First-principles data

formula, case, method, remark, "core-level C 1s binding energy (from the vacuum level of the adsorbate-free surface, calibrated to one measured line) [eV]"
"silylated SiO2 (α-cristobalite, (101) face) with 2.4 –OSi(CH₃)₃ and 2.4 residual OH per nm²", "surface C atom (bonded to 3 H, and to C of the adsorbate; 1.3 Å below the adsorbate-free surface's top heavy atom) beside reacted C2H2 (turned into C3H5 (with CH3 from the slab, on Si)), coverage 0.61 per nm²", HSE06 ΔSCF on r²SCAN+rVV10 geometries, "its lab check passed, but had no case like this; one of several forms of this termination; other products may be lower", 289.34
"monoclinic HfO2(001) after amination, with bridge-bonded NH2 at 3.8 nm⁻² and bridge-bonded OH at 3.8 nm⁻²", "C atom (bonded to H and 2 O) of intact adsorbed HCOOH, coverage 0.95 per nm²", HSE06 ΔSCF on r²SCAN+rVV10 geometries, "its lab check passed, but had no case like this; the surface is metastable, as it has a lower form; at best metastable, as a reacted form is lower; less sure, as electrons probably drifted into a level that the hole pulls down", 294.38